{"compound": "Ag2HfWO6", "space_group": "R-3", "method": "HSE06", "remark": "without LO-TO splitting", "top optical phonon [cm⁻¹]": 929}
{"compound": "alpha-TiCr2", "system": "ε_biax = +3% in the (001) plane, all other strains zero", "method": "r²SCAN", "remark": "without LO-TO splitting", "top optical phonon [cm⁻¹]": 362}
{"compound": "Cs2Na2OI2", "space_group": "I4/mmm", "method": "r²SCAN", "remark": "doubtful", "hole mass (harmonic mean over directions) [m_e]": 2.397}
{"compound": "Mo (molybdenum)", "space_group": "Fddd", "method": "OFR2", "density of states within about 0.2 eV of the Fermi level [states/eV per atom]": 0.729, "mean Fermi velocity [10⁵ m/s]": 5.079}
{"compound": "VRu3B (vanadium ruthenium boride)", "space_group": "Pm-3m", "method": "SevenNet-0 (machine-learned potential)", "volume [Å³ per atom]": 13.1}
{"compound": "BaCa3CdTe5 (barium calcium cadmium telluride)", "space_group": "Cm", "method": "PBEsol", "lowest optical phonon at the zone centre (negative if imaginary) [cm⁻¹]": 26.42, "mean electronic relative permittivity": 7.921, "long-wavelength refractive index (mean over directions)": 2.814}
{"compound": "ZnHfO3 (zinc hafnium oxide)", "space_group": "R3c", "method": "HSE12", "calculated band gap [eV]": 5.91}
{"compound": "Cs2NbF4 (cesium niobium fluoride)", "space_group": "I4/mmm", "method": "r²SCAN+D3(BJ)", "volume [Å³ per atom]": 19.7}
{"compound": "Al4ZrSiO10", "space_group": "Amm2", "method": "PBEsol", "remark": "doubtful", "mean electron mass [electron masses]": 2.58}
{"compound": "intermetallic AgZn5", "space_group": "P-62m", "method": "HSE06", "calculated band gap [eV]": 0.00}
{"compound": "intermetallic TaPt2Cu", "space_group": "I4/mmm", "method": "PET-OMAD-S (machine-learned potential)", "volume [Å³ per atom]": 14.6}
{"compound": "HfSeH2", "space_group": "Pmn2_1", "system": "-2% uniaxial strain parallel to [100]", "method": "r²SCAN", "energy relative to the unstrained cell [meV/atom]": 3.431, "uniaxial stress, positive in tension [GPa]": -4.666}